Calculations on Al(CH3CH(CH2)CH3)2Cp adsorbed on Al-terminated RuAl(100) with detailed balance with unit sticking on optB88-vdW//rev-vdW-DF2 (remark: the same calculation in rev-vdW-DF2 missed its lab check on binding energies) yield a log10(k$_{des}$/s⁻¹) at 200 °C of -0.3, a log10(k$_{des}$/s⁻¹) at 300 °C of 3.4 and a log10(k$_{des}$/s⁻¹) at 400 °C of 5.9. With r2SCAN+rVV10, we obtain for a C atom (bonded to 2 H and 2 C; one of 2 alike) of intact adsorbed butanal on adsorbate-free Ru(0001) (coverage 0.99 per nm²) a d(C–H) of 1.10 Å, a min. C-C bond distance of 1.51 Å, a max. C-C bond distance of 1.52 Å and a perpendicular height above the outermost heavy atom of the adsorbate-free substrate of 3.0 Å. Calculations on an O atom (bonded to 1 In, 1 Ga and 2 Zn; 2.94 Å from the defect) at an O vacancy holding one H (charge -1; as H on metal; the missing O was bonded to 1 Ga and 2 Zn; nearest metals Zn at 1.6 Å, Ga at 1.7 Å, Zn at 2.1 Å, Zn at 2.8 Å and Zn at 3.7 Å) in amorphous InGaZnO4 of low density (5.24 g/cm³) with r²SCAN (remark: such values missed their lab check; a learned potential made the glass; it may ionize in a larger cell; metals trap two of the electrons, and in HSE06 such forms are almost never as stable as charge +1; the sign means little, as η is near 1) yield an electric quadrupole coupling constant C_Q of the O-17 nucleus of 3.41 MHz and an EFG asymmetry parameter η of 0.90. With optB88-vdW//rev-vdW-DF2, we obtain for bond scission in CH$_{3}$NH$_{2}$* yielding CH$_{2}$NH$_{2}$* + H* on Si-terminated HfSi(210) (axes chosen so that b < c < a) (remark: the same calculation in rev-vdW-DF2 missed its lab check) a forward barrier E$_{a}$,fwd, referenced to the adsorbed reactant of 1.37 eV and an energy of the activated complex relative to the reactant in the gas phase of -0.15 eV. With r2SCAN-D4//ωB97X-D3(BJ), we obtain for the gas-phase dissociative ionization e⁻ + EtOH → CH2OH⁺ + CH3 + 2 e⁻ (parent molecule: ethanol) a thermodynamic threshold energy at 0 K of 11.06 eV. Calculations on the aqueous conversion of [MoF3(OH)(H2O)2] (distorted octahedral, triplet) to [MoF3(OH)(H2O)2] (octahedral, singlet) with ωB97M-V/SMD//B3LYP-D4 with no outer waters (remark: not checked against measurements) yield a standard Gibbs energy difference (products − reactants) at 25 °C of 73.2 kJ mol⁻¹. With PBE0-D3(BJ)//ωB97X-D3(BJ), we obtain for the gas-phase dissociation Ti(NMe2)3 → Ti(NMe2)2 + NMe2 (remark: not checked against measurements) a 0 K bond dissociation energy of 3.43 eV. Calculations on $\mathrm{As_{i}}$ in Si (silicon) (net spin 0 μB at charge +1 and 1 μB at charge 0) with r²SCAN (remark: one vibration describes it poorly; such barriers missed their lab check, and real ones can be far lower) yield a Marcus electron-capture barrier, q = +1 of 0.14 eV, a classical hole trapping barrier from configuration-coordinate potential energy curves, defect charge 0 before capture of 0.04 eV and a nonradiative hole capture barrier in the Marcus approximation, charge state 0 before capture of 0.02 eV. With r2SCAN+rVV10, we obtain for polar orthorhombic (Pca2_1) Hf$_{0.5}$Zr$_{0.5}$O$_{2}$, La on 3.12% of cation sites, Al on 3.12% of cation sites, compensating O vacancies on 1.56% of O sites (stress-free, one quasi-random Hf15Zr15LaAlO63 cell, lowest unconstrained path found for polarization reversal in 32 formula units) (remark: not checked against measurements) an activation barrier for ferroelectric switching of 33.7 meV per formula unit. With r2SCAN with HSE06 band edges, we obtain for $\mathrm{W_{i}}$ in tetragonal perovskite barium titanate (in the growth that favours it most, with chemical potentials relative to the elements of 0 eV for W) (remark: the perfect host is probably unstable at 0 K; a lower state may be missing; an unsure finite-size correction; the guest may have taken a host atom's site; not checked against measurements) a formation energy at the VBM for charge state +6 of -9.71 eV. Calculations on Zn on Zr's site in monoclinic ZrO2 in P21/c (charge -2) with HSE yield a d(Zn–O) to the closest O atom of 2.00 Å, a radial force constant of the shortest Zn–O pair of 4.0 eV/Å², a Zn–O distance to the 2nd nearest O atom of 2.08 Å, a Zn–O stretching force constant for the 2nd nearest O atom of 1.8 eV/Å², a distance between Zn and its 3rd closest O neighbor of 2.16 Å and a Zn–O stretching force constant for the 3rd nearest O atom of 0.0 eV/Å². Calculations on atomic O adsorbed on a free monolayer of h-BN (coverage 0.74 per nm²) with HSE06-D3//r2SCAN+rVV10 (remark: not checked against measurements) yield an adsorption energy E$_{ads}$ (negative = exothermic) of -1.46 eV and an adsorption energy E$_{ads}$, with ½ E(O$_{2}$) as the adsorbate reference of 1.25 eV.